TiV2NbO8 (Cmm2, orthorhombic), -2% uniaxial strain along [001] | AM05 | net magnetic moment μ: 0.2 μB per atom
SrTi2SnS6 (P4/mmm, tetragonal) | DFT-PBEsol | volume: 21 Å3/atom